First-principles data

With transition-state theory with Eckart tunneling on ωB97M-V//ωB97X-D3(BJ), we obtain for the gas-phase oxidative addition Rh(EtCp)(CO) + CH3CH2I → Rh(C2H5)(EtCp)I(CO) (remark: this method missed its lab check on rates; overstated, as the saddle lies below the reactants; may be far slower at low pressure; backside and radical paths weren't searched) a log10 of the fraction of collisions leading to reaction at 100 °C (high-pressure limit) of -4.9, a log10 of the fraction of collisions leading to reaction at 200 °C (high-pressure limit) of -5.2, a log10 of the fraction of collisions leading to reaction at 300 °C (high-pressure limit) of -5.4 and a log10 of the fraction of collisions leading to reaction at 400 °C (high-pressure limit) of -5.6.
With transition-state theory with Eckart tunneling on ωB97M-V//ωB97X-D3(BJ), we obtain for the gas-phase protolysis SnH(CH3)3 + H2 → SnH2(CH3)2 + CH4 (remark: this method missed its lab check on rates) a log10 of the fraction of collisions leading to reaction at 100 °C (high-pressure limit) of -39.6, a log10 of the fraction of collisions leading to reaction at 200 °C (high-pressure limit) of -32.7, a log10 of the fraction of collisions leading to reaction at 300 °C (high-pressure limit) of -27.8 and a log10 of the fraction of collisions leading to reaction at 400 °C (high-pressure limit) of -24.2.
With transition-state theory with Eckart tunneling on ωB97M-V//ωB97X-D3(BJ), we obtain for the gas-phase protolysis Si(OCH3)4 + PH3 → CH3OSi(OCH3)(PH2)OCH3 + CH3OH (remark: this method missed its lab check on rates) a log10 of the fraction of collisions leading to reaction at 100 °C (high-pressure limit) of -34.3, a log10 of the fraction of collisions leading to reaction at 200 °C (high-pressure limit) of -28.0, a log10 of the fraction of collisions leading to reaction at 300 °C (high-pressure limit) of -23.8 and a log10 of the fraction of collisions leading to reaction at 400 °C (high-pressure limit) of -20.8.
With transition-state theory with Eckart tunneling on ωB97M-V//ωB97X-D3(BJ), we obtain for the gas-phase conversion of Al(C2H5)2Cl to Al(C2H5)Cl2 via protonolysis by HCl with release of C2H6 (remark: this method missed its lab check on rates) a log10 of the fraction of collisions leading to reaction at 100 °C (high-pressure limit) of -4.7, a log10 of the fraction of collisions leading to reaction at 200 °C (high-pressure limit) of -4.6, a log10 of the fraction of collisions leading to reaction at 300 °C (high-pressure limit) of -4.4 and a log10 of the fraction of collisions leading to reaction at 400 °C (high-pressure limit) of -4.3.
With transition-state theory with Eckart tunneling on ωB97M-V//ωB97X-D3(BJ), we obtain for gas-phase abstraction from ReCl5 by CH3 to form ReCl4 and CH3Cl (remark: not checked against measurements; strong spin-orbit coupling is left out) a log10 of the fraction of collisions leading to reaction at 100 °C (high-pressure limit) of -4.1, a log10 of the fraction of collisions leading to reaction at 200 °C (high-pressure limit) of -3.9, a log10 of the fraction of collisions leading to reaction at 300 °C (high-pressure limit) of -3.7 and a log10 of the fraction of collisions leading to reaction at 400 °C (high-pressure limit) of -3.5.
With transition-state theory with Eckart tunneling on ωB97M-V//ωB97X-D3(BJ), we obtain for the gas-phase ligand exchange Rh(Me-amd)(CO)2 + SiH2Cl2 → RhCl(CO)2 + SiH2ClN(C(CH3)(NCH3))(CH3) (Me-amd: N,N'-dimethylacetamidinate) (remark: not checked against measurements; a lower saddle may exist) a log10 of the fraction of collisions leading to reaction at 100 °C (high-pressure limit) of -9.6, a log10 of the fraction of collisions leading to reaction at 200 °C (high-pressure limit) of -9.1, a log10 of the fraction of collisions leading to reaction at 300 °C (high-pressure limit) of -8.7 and a log10 of the fraction of collisions leading to reaction at 400 °C (high-pressure limit) of -8.4.
With transition-state theory with Eckart tunneling on ωB97M-V//ωB97X-D3(BJ), we obtain for the gas-phase abstraction Ti(N(CH3)2)2Cl2 + OH → Ti(CH3NCH2)(N(CH3)2)Cl2 + H2O (remark: not checked against measurements; in ωB97M-V at 300 °C it's limited by collisions, so only an upper bound; overstated, as the saddle lies below the reactants) a log10 of the fraction of collisions leading to reaction at 100 °C (high-pressure limit) of 0.0, a log10 of the fraction of collisions leading to reaction at 200 °C (high-pressure limit) of 0.0, a log10 of the fraction of collisions leading to reaction at 300 °C (high-pressure limit) of 0.0 and a log10 of the fraction of collisions leading to reaction at 400 °C (high-pressure limit) of 0.0.
With transition-state theory with Eckart tunneling on ωB97M-V//ωB97X-D3(BJ), we obtain for the gas-phase oxidative addition Mo(EtCp)2 + CH3CH2I → Mo(C2H5)(EtCp)2I (remark: this method missed its lab check on rates; needs a change of spin, so may be far slower; may be far slower at low pressure; a path in another spin may be far faster; backside and radical paths weren't searched) a decadic logarithm of the fraction of reactive collisions for the singlet pathway in the infinite-pressure limit at 100 °C of -17.1, a decadic logarithm of the fraction of reactive collisions for the singlet pathway in the infinite-pressure limit at 200 °C of -15.1, a decadic logarithm of the fraction of reactive collisions for the singlet pathway in the infinite-pressure limit at 300 °C of -13.8 and a decadic logarithm of the fraction of reactive collisions for the singlet pathway in the infinite-pressure limit at 400 °C of -12.8.